First-principles data

We ran PBE on Pb2CoMgO4 [P4/mmm] (remark: doubtful: it includes the strain energy of another functional's geometry) and found that its E_f is -0.98 eV per atom.
We ran PBE on Sc5YN6 [P4/mmm] and found that its computed band gap is 0.00 eV.